silicon (100)-(2×1) surface passivated with one NH₂ and one H per dimer, NH₂ groups in a line on one side of the dimer row, reaction N-H* + InMe3 → N-InMe2* + CH4 (first ligand exchange), 1.18 nm² cell / r2SCAN+rVV10 / transition-state interatomic distance of the H–C bond made in the reaction: 1.51 angstrom / transition-state interatomic distance of the In–N bond made in the reaction: 2.31 angstrom / R(N-H) in the transition-state geometry, bond broken: 1.22 angstrom / R(In-C) in the transition-state geometry, bond broken: 2.55 angstrom / lower bound on the TS imaginary frequency: 1131 1/cm
gaseous InMe2(CH2SiMe3)⁻, doublet, anion of: dimethyl(trimethylsilylmethyl)indium / ωB97X-D3(BJ) / q_Hirshfeld(In): 0.12 e / sum of Hirshfeld atomic charges within each CH3 ligand: -0.34 e / Hirshfeld charge on the trimethylsilylmethyl ligand: -0.44 e / Hirshfeld spin on In: 0.73 / Hirshfeld fragment spin population per methyl ligand: 0.09 / Hirshfeld spin population on the trimethylsilylmethyl ligand: 0.09